Calculated properties

PBEsol predicts that Sn₃HfO₈ (space group P2/m) has a lowest ω_opt(Γ) (< 0 if imaginary) of 89.03 cm⁻¹, a κ_l,avg (300 K) of 24.24 W/(m K) and an average κ_L at room temperature (isotopically pure) of 24.89 W/(m K).